First-principles data

formula & symmetry & system & method & result \\
\hline
Rb$_2$AuCl & Fm$\bar{3}$m, no. 225 & - & PET-OMat-S (machine-learned potential) & enthalpy of formation -1.1 eV/atom \\
Mg$_2$Pd$_3$Sn & C2/m, no. 12 & - & HSE12 & calculated energy gap 0.0 eV \\
Cs$_2$ScBiTe$_4$ & P2/m, no. 10 & - & PET-MAD-S 1.6 (machine-learned potential) & enthalpy of formation -1.1 eV/atom \\
CuCd & Pnma, no. 62 & in the PdCd lattice & rev-vdW-DF2 & DOS near E$_F$ (about ±0.2 eV) 0.317 states/eV per atom \\